[DD-RSH-CAM] rutile magnesium fluoride, silicon incorporated on the fluorine sublattice: distance between Si and its nearest neighbor F in the +3 charge state = 1.65 angstrom, off-center displacement of Si (charge state +3) = 1.46 angstrom, distance between Si and its nearest neighbor F in the +2 charge state = 1.68 angstrom, off-center displacement of Si (charge state +2) = 1.19 angstrom, distance between Si and its nearest neighbor F in the +1 charge state = 1.76 angstrom, off-center displacement of Si (charge state +1) = 1.12 angstrom